According to r2SCAN+rVV10, BuPO3H2 adsorbed on hydroxylated monoclinic HfO2(-111), with 2.3 terminal OH and 2.3 bridging OH per nm² (coverage 0.76 per nm², intact) (remark: not checked against measurements; at best metastable, as a reacted form is lower in r2SCAN+rVV10) has an adsorption energy, negative when adsorption is favourable of -2.67 eV.